Calculated properties

Within r2SCAN+rVV10//rev-vdW-DF2, CoH(PF$_3$)$_4$* dissociation to CoH(PF$_3$)$_3$* and PF$_3$* on the Si-terminated CoSi$_2$(111) surface at a precoverage of 6.1 Co nm⁻² (supercell area of 1.49 nm²) (remark: the same calculation in rev-vdW-DF2 missed its lab check on clean surfaces' barriers; may include the slab's own magnetism; the program warned about an electronic state; no saddle, as the path falls straight to the products; further bonds break past the saddle; the top lies below the separated reactants or products) is found to have a top of the proposed energy profile, with the gas-phase reactant as the zero of energy of -1.24 eV.

Within RPBE//rev-vdW-DF2, the reaction Sc(MeCp)3* → Sc(MeCp)2* + (MeCp)* on Al/Sc-terminated Al3Sc(111) precovered with 6.9 H per nm² (supercell area of 2.03 nm²) (remark: the barrier may be too high, as the path starts above the reactants' lowest state; the surface itself rearranges; the search may have missed a lower arrangement of the layer; any barrier to entering the layer is left out; no saddle was found on the path) is found to have a top of the proposed energy profile, with the gas-phase reactant as the zero of energy of 0.83 eV.

the reaction Rh(C2H4)2(Cp)* → Rh(C2H4)2* + (Cp)* on Rh(211) precovered with 11.2 H per nm² (supercell area of 1.78 nm²) was studied in RPBE//rev-vdW-DF2 (remark: no saddle, as the path falls straight to the products), where its top of the proposed energy profile, with the gas-phase reactant as the zero of energy equals 1.02 eV.

SiH$_4$* → SiH$_3$* + H* on Si-terminated C54-TiSi$_2$(111) with preadsorbed N(CH$_3$)$_2$ at 3.7 nm⁻² (supercell area of 1.36 nm²) was studied in rev-vdW-DF2 (remark: this method missed its lab check on clean surfaces' barriers; the barrier may be far too high, as the top wasn't joined to the reactant; any barrier to entering the layer is left out; no saddle, as the path falls straight to the products), where its top of the proposed energy profile, with the gas-phase reactant as the zero of energy equals 0.25 eV.

H$_2$O$_2$* → 2 OH* on acac-precovered Mo(110) (2.3 acac/nm²) (1.75 nm² cell, acac: acetylacetonate) was studied in RPBE//rev-vdW-DF2 (remark: the layer has a lower arrangement that the search missed; no saddle, as the path falls straight to the products; a reactant or product has no intact minimum), where its top of the proposed energy profile, with the gas-phase reactant as the zero of energy equals -0.13 eV.

the surface reaction SiH$_2$Cl$_2$* → SiHCl$_2$* + H* on the (110) face of CsCl-type RuSi with mixed Ru–Si termination and 16.5 preadsorbed Ru per nm² (supercell area of 0.97 nm²) was studied in rev-vdW-DF2 (remark: this method missed its lab check on clean surfaces' barriers; the surface itself rearranges; the program warned about an electronic state; no saddle was found on the path; further bonds break past the saddle), where its top of the proposed energy profile, with the gas-phase reactant as the zero of energy equals -0.66 eV.

the reaction O3* → O2* + O* on Ru(10-15) precovered with 1.2 dmpd per nm² (1.69 nm² cell, dmpd: 2,4-dimethylpentadienyl) was studied in rev-vdW-DF2 (remark: this method missed its lab check on clean surfaces' barriers; no saddle was found on the path), where its top of the proposed energy profile, with the gas-phase reactant as the zero of energy equals -4.08 eV.